Computed values

Q: What does r²SCAN+rVV10 give for the reaction GeH3SiH3(g) → GeH2SiH3* + H* (dissociative adsorption) at neighbouring atoms of two dimers in one row (bare Si and bare Si) on clean silicon (001) surface with the 2×1 reconstruction (periodic cell with a 2.36 nm² cross section) (remark: its k-points omit Γ, so the gap may be too wide)?
A: The theoretical gap of the thin slab with its surface states (before the step) is 0.58 eV, the theoretical gap of the thin slab with its surface states (at the transition state) is 0.61 eV and the theoretical gap of the thin slab with its surface states (with the products adsorbed) is 0.51 eV.

Task: estimate the r²SCAN+rVV10 result for the reaction O-Zr(NEtMe)3* + N2H4 → O-Zr(NEtMe)2(NHNH2)* + HNEtMe (co-reactant's ligand exchange; following O-H* + Zr(NEtMe)4 → O-Zr(NEtMe)3* + HNEtMe; the grafted Zr is bonded to one O and one OH of the surface) on α-cristobalite SiO₂(101) slab with 4.9 single Si–OH groups per square nanometer of surface (periodic cell with a 1.63 nm² cross section).
Answer: theoretical gap of the thin slab with its surface states (before the step) 3.58 eV